Calculations on SrNi2ZnF8 (Cmmm) with WC (remark: doubtful: it includes the strain energy of another functional's geometry) yield a formation enthalpy of -2.37 eV per atom.
Calculations on monoclinic Cd8SO4SeTe2 (Pm) with PBEsol yield a formation enthalpy of -0.64 eV per atom.